hydroxylated α-Al2O3(0001), with 15.3 bridging OH per nm², ordered monolayer of the aminosilane C12H29NSi (O-H* + R-SiMe2(NMe2) → O-SiMe2R* + HNMe2, R = octyl) | r²SCAN+rVV10 on rev-vdW-DF2 geometries (remark: this kind of calculation missed its lab check) | molecular areal density of lowest energy per molecule (candidates 2.04, 2.56 and 3.41): 2.56 molecules/nm²
clean anatase TiO₂(101) surface, ordered monolayer of the alcohol C12H26O (R-OH → RO* + H*, R = dodecyl, H* on a surface anion) | BEEF-vdW on rev-vdW-DF2 geometries (remark: this kind of calculation missed its lab check; at one density or more, protons moved, so the layer isn't quite the equation's product) | molecular areal density of lowest energy per molecule (candidates 2.58, 3.45 and 5.17): 3.45 molecules/nm²
clean W(110) single-crystal surface, ordered monolayer of the amine C18H39N (R-NH2 → RNH2*, R = octadecyl) | rev-vdW-DF2 (remark: this kind of calculation missed its lab check) | molecular areal density of lowest energy per molecule (candidates 3.54, 4.04 and 4.72): 3.54 molecules/nm²
clean Ru(0001) single-crystal surface, ordered monolayer of the carboxylic acid C13H26O2 (R-COOH → RCOO* + ½ H2, R = dodecyl) | optB88-vdW on rev-vdW-DF2 geometries (remark: this kind of calculation missed its lab check) | molecular areal density of lowest energy per molecule (candidates 3.97, 4.54 and 5.29): 4.54 molecules/nm²
clean Cu(111) single-crystal surface, ordered monolayer of the phosphonic acid C10H6F17O3P (R-PO(OH)2 → RPO3H* + ½ H2, R = 1H,1H,2H,2H-perfluorodecyl) | BEEF-vdW on rev-vdW-DF2 geometries (remark: this kind of calculation missed its lab check) | molecular areal density of lowest energy per molecule (candidates 2.6, 3.04 and 3.64): 3.64 molecules/nm²
clean (111) facet of Cu₂O, ordered monolayer of the thiol C2H6S (R-SH → RS* + H*, R = ethyl, H* on a surface anion) | BEEF-vdW on rev-vdW-DF2 geometries (remark: this kind of calculation missed its lab check; a non-stoichiometric surface may be more stable; at one density or more, the molecules pull a cation off the surface, and may etch it; at one density or more, includes a rearrangement of the surface) | surface density that minimises the energy per molecule, of the two values 3.23 and 4.84: 4.84 molecules/nm²
bare Mo(110), ordered monolayer of the carboxylic acid C12H24O2 (R-COOH → RCOO* + ½ H2, R = undecyl) | rev-vdW-DF2 (remark: this kind of calculation missed its lab check; at one density or more, a carboxylate has bent over, and binds through its carbon too) | molecular areal density of lowest energy per molecule (candidates 3.58, 4.09 and 4.77): 3.58 molecules/nm²
clean monoclinic WO₃(001), ordered monolayer of the phosphonic acid C2H7O3P (R-PO(OH)2 → RPO3H* + H*, R = ethyl, H* on a surface anion) | rev-vdW-DF2 (remark: this kind of calculation missed its lab check; at one density or more, protons moved, so the layer isn't quite the equation's product) | surface density that minimises the energy per molecule, of the two values 1.84 and 3.69: 1.84 molecules/nm²
clean monoclinic ZrO₂(1̄11), ordered monolayer of the sulfonic acid C12H26O3S (R-SO3H → RSO3* + H*, R = dodecyl, H* on a surface anion) | rev-vdW-DF2 (remark: this kind of calculation missed its lab check) | surface density that minimises the energy per molecule, of the two values 2.25 and 4.51: 2.25 molecules/nm²
bare wurtzite ZnO(10-10), ordered monolayer of the phosphonic acid C18H39O3P (R-PO(OH)2 → RPO3H* + H*, R = octadecyl, H* on a surface anion) | BEEF-vdW on rev-vdW-DF2 geometries (remark: this kind of calculation missed its lab check; at one density or more, a proton has passed between the heads, so the equation gives their average form; at one density or more, protons moved, so the layer isn't quite the equation's product) | molecular areal density of lowest energy per molecule (candidates 2.39, 2.98 and 3.98): 2.39 molecules/nm²
clean Ir(111) single-crystal surface, ordered monolayer of the thiol C18H38S (R-SH → RS* + ½ H2, R = octadecyl) | r²SCAN+rVV10 on rev-vdW-DF2 geometries (remark: this kind of calculation missed its lab check) | molecular areal density of lowest energy per molecule (candidates 3.93, 4.49 and 5.24): 3.93 molecules/nm²
clean Au(111) single-crystal surface, ordered monolayer of the thiol C7H8S (R-SH → RS* + ½ H2, R = benzyl) | optB88-vdW on rev-vdW-DF2 geometries (remark: this kind of calculation missed its lab check; without the metal adatoms that real thiolates bind; without the herringbone reconstruction) | molecular areal density of lowest energy per molecule (candidates 3.43, 3.92 and 4.58): 4.58 molecules/nm²
bare monoclinic HfO2(-111), ordered monolayer of the thiol C11H25NS (R-SH → RS* + H*, R = 11-aminoundecyl, H* on a surface anion) | r²SCAN+rVV10 on rev-vdW-DF2 geometries (remark: this kind of calculation missed its lab check; at one density or more, protons moved, so the layer isn't quite the equation's product) | surface density that minimises the energy per molecule, of the two values 2.29 and 4.58: 2.29 molecules/nm²
clean Pt(111) single-crystal surface, ordered monolayer of the thiol C11H24S (R-SH → RS* + ½ H2, R = undecyl) | BEEF-vdW on rev-vdW-DF2 geometries (remark: this kind of calculation missed its lab check) | molecular areal density of lowest energy per molecule (candidates 3.75, 4.28 and 5): 3.75 molecules/nm²
clean Co(0001) single-crystal surface, ordered monolayer of the thiol C12H23F3S (R-SH → RS* + ½ H2, R = 12,12,12-trifluorododecyl) | BEEF-vdW on rev-vdW-DF2 geometries (remark: this kind of calculation missed its lab check) | molecular areal density of lowest energy per molecule (candidates 3.17, 3.81 and 4.76): 3.17 molecules/nm²
(0001) plane of low quartz (α-SiO₂) with a silanol number of 9.7 OH/nm² (all geminal), ordered monolayer of the silanetriol C11H24O3Si (O-H* + R-Si(OH)3 → O-Si(OH)2R* + H2O, R = undec-10-enyl) | BEEF-vdW on rev-vdW-DF2 geometries (remark: this kind of calculation missed its lab check; the silanes aren't cross-linked; at one density or more, includes a rearrangement of the surface) | surface density that minimises the energy per molecule, of the two values 3.25 and 4.87: 3.25 molecules/nm²
H-passivated Si(111) surface with one H per top-layer Si, ordered monolayer of the alkyne C8H6 (Si-H* + R-C≡CH → Si-CH=CHR*, R = phenyl) | optB88-vdW on rev-vdW-DF2 geometries (remark: this kind of calculation missed its lab check) | molecular areal density of lowest energy per molecule (candidates 3.13, 3.91 and 5.21): 3.91 molecules/nm²
(0001) surface of β-Si₃N₄ with OH and NH coverages of 6.0 and 6.0 nm⁻², ordered monolayer of the silanetriol C4H12O3Si (O-H* + R-Si(OH)3 → O-Si(OH)2R* + H2O, R = butyl) | optB88-vdW on rev-vdW-DF2 geometries (remark: this kind of calculation missed its lab check; the silanes aren't cross-linked) | surface density that minimises the energy per molecule, of the two values 2 and 4: 2.00 molecules/nm²
clean Rh(111) single-crystal surface, ordered monolayer of the phosphonic acid C12H27O3P (R-PO(OH)2 → RPO3H* + ½ H2, R = dodecyl) | rev-vdW-DF2 (remark: this kind of calculation missed its lab check) | molecular areal density of lowest energy per molecule (candidates 3.22, 4.02 and 4.6): 4.02 molecules/nm²
clean Ag(111) single-crystal surface, ordered monolayer of the carboxylic acid C19H38O2 (R-COOH → RCOO* + ½ H2, R = octadecyl) | rev-vdW-DF2 (remark: this kind of calculation missed its lab check) | molecular areal density of lowest energy per molecule (candidates 3.97, 4.63 and 5.56): 5.56 molecules/nm²